Simulation summary

orthorhombic CaAlSn5 [Cmc21, #36]; r²SCAN; energy of formation: -0.1 eV/atom
monoclinic MoGeBi [C2/m, #12]; r2SCAN+rVV10; volume: 21 Å³/atom